At the r²SCAN+rVV10 level, polar orthorhombic (Pca21) ZrO2 with Ca on 3.12% of the cation sites and compensating vacancies on 1.56% of the O sites ((001) film at +3% biaxial strain, one quasi-random Zr31CaO63 cell) shows a density (ρ) of 5.657 g/cm³ and an effective polar optical phonon frequency of 269 cm⁻¹.
At the r²SCAN+rVV10 level, Sc-doped polar orthorhombic ZrO2 (Pca2₁) with Sc on 6.25% of cation sites and charge-compensating vacancies on 1.56% of O sites ((111) film at 0% biaxial strain, one quasi-random Zr30Sc2O63 cell) shows a density (ρ) of 5.871 g/cm³ and an effective polar optical phonon frequency of 304 cm⁻¹.
At the r²SCAN+rVV10 level, ZrO2:Y (6.25 cat%) in the monoclinic P21/c phase with compensating V_O on 1.56% of sites (clamped to the polar phase's (111) plane at +3% biaxial strain, in its own lowest orientation, one quasi-random Zr30Y2O63 cell) shows a density (ρ) of 5.851 g/cm³ and an effective polar optical phonon frequency of 333 cm⁻¹.
According to r²SCAN+rVV10, La-doped polar orthorhombic ZrO2 (Pca2₁) with La on 6.25% of cation sites and charge-compensating vacancies on 1.56% of O sites ((001) film at -1% biaxial strain, one quasi-random Zr30La2O63 cell) has a density (ρ) of 6.120 g/cm³ and an effective polar optical phonon frequency of 299 cm⁻¹.
According to r²SCAN+rVV10, polar orthorhombic (Pca21) HfO2 with Er on 6.25% of the cation sites and compensating vacancies on 1.56% of the O sites ((001) film at 0% biaxial strain, one quasi-random Hf30Er2O63 cell) has a density (ρ) of 10.389 g/cm³ and an effective polar optical phonon frequency of 306 cm⁻¹.
At the r²SCAN+rVV10 level, t-Hf0.5Zr0.5O2:Y (P42/nmc) with 6.25% Y on the cation sublattice and 1.56% charge-compensating V_O on the O sublattice (clamped to the polar phase's (001) plane at -1% biaxial strain, in its own lowest orientation, one quasi-random Hf15Zr15Y2O63 cell) shows a density (ρ) of 8.163 g/cm³ and an effective polar optical phonon frequency of 210 cm⁻¹.
According to r²SCAN+rVV10, monoclinic (P21/c) Hf0.5Zr0.5O2 with Al on 12.5% and Ce on 6.25% of cation sites and compensating vacancies on 3.12% of O sites (stress-free, one quasi-random Hf13Zr13Al4Ce2O62 cell) has a density (ρ) of 7.393 g/cm³ and an effective polar optical phonon frequency of 333 cm⁻¹.
According to rev-vdW-DF2, solid Mo(C9H15N2Si)2O2 (C9H15N2Si has SMILES Cc1cccc([N-][Si](C)(C)C)n1) (molecular crystal, space group P21/c, 4 formula units per primitive cell) has a D_calc of 1.460 g/cm³ and a unit-cell length along the unique axis of 11.610 Å.
At the DFT-PBEsol level, antisite disorder in trivanadium silicide [Pm-3n] (long-range order parameter 0.75, where 1 is ordered and 0 random) shows a D_calc of 5.95 g/cm³ and a volume dilatation referred to a perfect lattice of as many sites (uncertain by no less than 0.5 percentage points) of 0.6 %.
At the r²SCAN+rVV10 level, polar orthorhombic (Pca21) ZrO2 with Ti on 6.25% of the cation sites ((001) film at -3% biaxial strain, one quasi-random Zr30Ti2O64 cell) shows a density (ρ) of 6.203 g/cm³ and an effective polar optical phonon frequency of 325 cm⁻¹.
At the r²SCAN+rVV10 level, aluminum-doped wurtzite Ga0.75Sc0.25N (25% of cation sites) (stress-free, one quasi-random Ga24Sc12Al12N48 cell) shows a density (ρ) of 4.728 g/cm³, an effective polar phonon wavenumber perpendicular to c of 570 cm⁻¹ and an effective frequency of polar phonons polarised along c of 492 cm⁻¹.
According to DFT-PBEsol, randomly placed interstitial C atoms in copper [Fm-3m] (2.9 per 100 lattice sites) has a D_calc of 9.12 g/cm³ and a volume dilatation referred to a perfect lattice of as many sites (uncertain by no less than 0.5 percentage points) of 2.7 %.
According to r²SCAN+rVV10, polar orthorhombic (Pca21) ZrO2 with In on 6.25% of the cation sites and Nb on 6.25% of the cation sites (stress-free, one quasi-random Zr28In2Nb2O64 cell) has a density (ρ) of 6.129 g/cm³ and an effective polar optical phonon frequency of 303 cm⁻¹.
At the r²SCAN+rVV10 level, wurtzite Al0.75Sc0.25N with Mg on 4.17% of the cation sites and Zr on 4.17% of the cation sites (stress-free, one quasi-random Al32Sc12Zr2Mg2N48 cell) shows a density (ρ) of 3.471 g/cm³, an effective polar phonon wavenumber perpendicular to c of 611 cm⁻¹ and an effective frequency of polar phonons polarised along c of 495 cm⁻¹.
At the r²SCAN+rVV10 level, t-Hf0.5Zr0.5O2:Sc (P42/nmc) with 6.25% Sc on the cation sublattice and 1.56% charge-compensating V_O on the O sublattice (clamped to the polar phase's (001) plane at 0% biaxial strain, in its own lowest orientation, one quasi-random Hf15Zr15Sc2O63 cell) shows a density (ρ) of 7.987 g/cm³ and an effective polar optical phonon frequency of 176 cm⁻¹.
At the r²SCAN+rVV10 level, polar orthorhombic (Pca21) ZrO2 with La on 6.25% of the cation sites and Ta on 6.25% of the cation sites ((001) film at -2% biaxial strain, one quasi-random Zr28La2Ta2O64 cell) shows a density (ρ) of 6.515 g/cm³ and an effective polar optical phonon frequency of 305 cm⁻¹.
At the rev-vdW-DF2 level, solid Rh2(C11H19N2)4 (C11H19N2 has SMILES CC(C)(C)c1cc(C(C)(C)C)[n-]n1) (molecular crystal, space group C2/c, 2 formula units per primitive cell) shows a D_calc of 1.320 g/cm³, a unit-cell length along the unique axis of 14.976 Å and a lowest Γ-point optical phonon wavenumber of 13 cm⁻¹.
According to DFT-PBEsol, amorphous Mo80P20 (melt-quenched) (remark: a learned potential made the glass) has a mass density (ρ_m) of 9.31 g/cm³.
At the DFT-PBEsol level, randomly placed interstitial O atoms in molybdenum disilicide [I4/mmm] (12.2 per 100 lattice sites) (remark: a cell changed shape, which a film might not allow; not fully relaxed) shows a D_calc of 6.03 g/cm³ and a volume dilatation referred to a perfect lattice of as many sites (uncertain by no less than 0.5 percentage points) of 9.4 %.
At the DFT-PBEsol level, randomly placed interstitial H atoms in IrAl [Pm-3m] (11.8 per 100 lattice sites) (remark: a cell changed shape, which a film might not allow; not fully relaxed) shows a D_calc of 13.1 g/cm³ and a volume dilatation referred to a perfect lattice of as many sites (uncertain by no less than 0.5 percentage points) of 4.2 %.
At the r²SCAN+rVV10 level, polar orthorhombic Hf0.5Zr0.5O2 whose cation sites are 3.12% Al and 3.12% Y, with 1.56% of the O sites vacant to compensate (stress-free, one quasi-random Hf15Zr15AlYO63 cell) shows a density (ρ) of 7.962 g/cm³ and an effective polar optical phonon frequency of 302 cm⁻¹.
According to rev-vdW-DF2, solid Hf(C8H13O3)2(OiPr)2 (C8H13O3 has SMILES CC([O-])=CC(=O)OC(C)(C)C) (molecular crystal, space group C2/c, 2 formula units per primitive cell) has a D_calc of 1.517 g/cm³, a unit-cell length along the unique axis of 15.095 Å and a lowest Γ-point optical phonon wavenumber of 14 cm⁻¹.
At the r²SCAN+rVV10 level, Ca-doped polar orthorhombic Hf0.5Zr0.5O2 (Pca2₁) with Ca on 3.12% of cation sites and charge-compensating vacancies on 1.56% of O sites ((111) film at 0% biaxial strain, one quasi-random Zr16Hf15CaO63 cell) shows a density (ρ) of 7.985 g/cm³ and an effective polar optical phonon frequency of 304 cm⁻¹.
At the r²SCAN+rVV10 level, polar orthorhombic (Pca21) Hf0.5Zr0.5O2 with Gd on 6.25% of the cation sites, Ga on 6.25% of the cation sites and compensating vacancies on 3.12% of the O sites (stress-free, one quasi-random Hf14Zr14Gd2Ga2O62 cell) shows a density (ρ) of 8.031 g/cm³ and an effective polar optical phonon frequency of 283 cm⁻¹.
According to r²SCAN+rVV10, m-phase HfO2 (P21/c) containing scandium at 3.12% and niobium at 3.12% of all cations (stress-free, one quasi-random Hf30ScNbO64 cell) has a density (ρ) of 9.903 g/cm³ and an effective polar optical phonon frequency of 345 cm⁻¹.
According to r²SCAN+rVV10, tetragonal (P42/nmc) ZrO2 with Lu on 18.8% of the cation sites and compensating vacancies on 4.69% of the O sites (stress-free, one quasi-random Zr26Lu6O61 cell) (remark: nearer to cubic than to tetragonal) has a density (ρ) of 6.776 g/cm³ and an effective polar optical phonon frequency of 237 cm⁻¹.
According to r²SCAN+rVV10, lutetium-doped wurtzite Al0.83Sc0.17N (16.7% of cation sites) (stress-free, one quasi-random Al32Sc8Lu8N48 cell) has a density (ρ) of 4.819 g/cm³, an effective polar phonon wavenumber perpendicular to c of 594 cm⁻¹ and an effective frequency of polar phonons polarised along c of 492 cm⁻¹.
At the r²SCAN+rVV10 level, t-Hf0.5Zr0.5O2:Mn (P42/nmc) with 6.25% Mn on the cation sublattice and 3.12% charge-compensating V_O on the O sublattice (stress-free, one quasi-random Hf15Zr15Mn2O62 cell) shows a density (ρ) of 8.054 g/cm³ and an effective polar optical phonon frequency of 214 cm⁻¹.
At the DFT-PBEsol level, randomly placed interstitial O atoms in CoSi2 [Fm-3m] (2.9 per 100 lattice sites) shows a D_calc of 5.04 g/cm³ and a volume dilatation referred to a perfect lattice of as many sites (uncertain by no less than 0.5 percentage points) of 2.2 %.
According to r²SCAN+rVV10, t-ZrO2:Tm (P42/nmc) with 12.5% Tm on the cation sublattice and 3.12% charge-compensating V_O on the O sublattice (stress-free, one quasi-random Zr28Tm4O62 cell) has a density (ρ) of 6.495 g/cm³ and an effective polar optical phonon frequency of 250 cm⁻¹.
At the r²SCAN+rVV10 level, wurtzite ZnO alloyed with Na and Ga at 25% and 25% of the cation sites, respectively (stress-free, one quasi-random Zn24Na12Ga12O48 cell) shows a density (ρ) of 4.843 g/cm³.
At the r²SCAN+rVV10 level, cation-codoped polar orthorhombic ZrO2 containing Al (6.25% of cation sites) and Ta (6.25% of cation sites) ((001) film at 0% biaxial strain, one quasi-random Zr28Al2Ta2O64 cell) shows a density (ρ) of 6.196 g/cm³ and an effective polar optical phonon frequency of 300 cm⁻¹.